Calculations on an excess Ag atom in a SiC:H dielectric with 42% H (charge q = +1, average of all cells) with RPA on r2SCAN's orbitals (remark: not checked against measurements; the glass is a bond-switching model; from 1 of 3 cells) yield a Δ(migration barrier) vs r2SCAN, 10 Å from the lowest-energy site of -0.06 eV.